(10-10) Zn3Au4Y surface (R-3m, no. 166), 3.8 Å film by LDA (remark: doubtful) → density of states within about 0.2 eV of the Fermi level 0.448 states/eV per atom
AlRu4Nb2Ti (R-3m, no. 166), neutral Ti antisite on the Nb site, 32-atom cell by optB88-vdW → density of states within about 0.4 eV of the Fermi level 0.520 states/eV per atom
Rh2Cd5 (Pbam), neutral Ar interstitial, 28-atom cell, Rh-rich by r2SCAN+SOC (remark: doubtful: it includes the strain energy of another functional's geometry) → formation energy 4.17 eV
AgPd14Cr (P4/mmm, no. 123), neutral B in an interstitial position, 32-atom cell, from the pure elements by r2SCAN (remark: doubtful: it includes the strain energy of another functional's geometry) → formation energy -0.65 eV
(010) In2Cs2As2O surface (C2/m, no. 12), 6.5 Å film by HSEsol → electron affinity 2.76 eV
NbMoSi (Pnma), (001) surface, 4.0 Å film by r2SCAN+rVV10 → surface energy 2.84 J/m2
Hf2S3Se (P3m1) by HSE06+D3(BJ) → calculated widest gap near the Fermi level 1.358 eV, calculated gap between filled and empty levels 1.358 eV
PtPdTe2Se2 (Pc), (010) surface, 13.0 Å film by rVV10 (remark: doubtful: it includes the strain energy of another functional's geometry) → surface energy 0.39 J/m2
Zn2CdMg3Se6 (Cm, no. 8), neutral Cd antisite on the Zn site (site 2 of 2), 36-atom cell by PBEsol → calculated widest gap near the Fermi level 1.454 eV, calculated gap between filled and empty levels 1.454 eV
Au13Cu3 (Amm2), neutral Au vacancy (site 2 of 7), 32-atom cell by HSE06 → density of states within about 0.4 eV of the Fermi level 0.212 states/eV per atom
In2BiTe (Cmcm), (001) surface, 9.2 Å film by WC → calculated band gap 0.00 eV
(10-10) Al3RuSc2 surface (P6_3/mmc, no. 194), 4.6 Å film by r2SCAN → work function 3.53 eV